Simulation summary

compound	symmetry	case	method	remark	result
ThCr2Si2-type BaRh2As2	-	-	HISS	-	density of states within about 0.2 eV of the Fermi level 0.377 states/eV per atom
tetragonal FeRh2In	P4/mmm	at 12 GPa	HSE	-	density of states within about 0.2 eV of the Fermi level 0.177 states/eV per atom; spin polarisation near the Fermi level 36.39 %; largest spin moment on one atom 3.717 μB
orthorhombic ordered Nb0.5Ta0.5Mo2	Cmm2	-	HSE12	-	density of states within about 0.2 eV of the Fermi level 0.381 states/eV per atom
TiIr7	Fm-3m	-	HISS+SOC	-	density of states within about 0.2 eV of the Fermi level 0.609 states/eV per atom
B2 RhIn	-	-0.8% biaxial strain in the (110) plane	GGA-PBEsol	-	density of states within about 0.2 eV of the Fermi level 0.598 states/eV per atom; mean Fermi velocity 4.054 10⁵ m/s; energy relative to the unstrained cell 1.626 meV/atom; mean in-plane stress, positive in tension -2.124 GPa
orthorhombic La2Ag4ZnIn3	Amm2	+4.5% shear strain between [100] and [010]	HSE12	doubtful	density of states within about 0.2 eV of the Fermi level 0.462 states/eV per atom
orthorhombic SnPbGe4	Imm2	-	r²SCAN+SOC	-	density of states within about 0.2 eV of the Fermi level 0.122 states/eV per atom
tetragonal LuTa2Ge2	I4/mmm	-	WC	-	density of states within about 0.2 eV of the Fermi level 0.286 states/eV per atom
VWSe2Te2	P-6m2	-	rVV10	-	density of states within about 0.2 eV of the Fermi level 0.261 states/eV per atom; spin polarisation near the Fermi level -4.37 %; largest spin moment on one atom 0.928 μB
tetragonal TiMoCu	P4/nmm	+1.5% biaxial strain in the (100) plane	HSE	-	density of states within about 0.2 eV of the Fermi level 0.384 states/eV per atom
AlB2-type VB2	P6/mmm	+4.5% shear strain between [0001] and [1-100]	r²SCAN	-	density of states within about 0.2 eV of the Fermi level 0.382 states/eV per atom; mean Fermi velocity 5.095 10⁵ m/s; energy relative to the unstrained cell 11.33 meV/atom; shear stress 10.54 GPa
orthorhombic V3Cu	Cmmm	at 10 GPa	HSEsol	-	density of states within about 0.2 eV of the Fermi level 0.595 states/eV per atom; mean Fermi velocity 4.642 10⁵ m/s
orthorhombic PbGe5	Imm2	-	HSE	-	density of states within about 0.2 eV of the Fermi level 0.020 states/eV per atom; shear modulus (Hill average) 42.43 GPa; Young's modulus (Hill average) 102.8 GPa; Poisson's ratio (Hill average) 0.212; longitudinal speed of sound in a polycrystal 4.335 km/s; transverse speed of sound in a polycrystal 2.621 km/s
Sc2Co2MnCuGe4	C222	-	SCAN	-	density of states within about 0.2 eV of the Fermi level 0.402 states/eV per atom; spin polarisation near the Fermi level -9.10 %; largest spin moment on one atom 3.429 μB
tetragonal MoCr7	I4/mmm	+2% biaxial strain in the (001) plane	r²SCAN	-	density of states within about 0.2 eV of the Fermi level 0.638 states/eV per atom; energy relative to the unstrained cell 16.45 meV/atom; mean in-plane stress, positive in tension 10.74 GPa
tetragonal LaPtAsO	P4/nmm	-	r²SCAN+rVV10	-	density of states within about 0.2 eV of the Fermi level 0.351 states/eV per atom